Simulation summary

r²SCAN+rVV10 predicts that a Cl atom (bonded to Ni and 2 Al of the surface) of reacted PCl3 (split into P (on Al and Ni) and 3 × Cl (on Al and Ni)) on bare NiAl(110) (coverage 1.08 per nm²) (remark: other products may be lower) has a bond length Cl-Ni (to the surface) of 2.42 Å, a shortest bond length Cl-Al (to the surface) of 2.45 Å, a longest bond length Cl-Al (to the surface) of 2.46 Å and a height above the adsorbate-free surface's top heavy atom of 1.8 Å.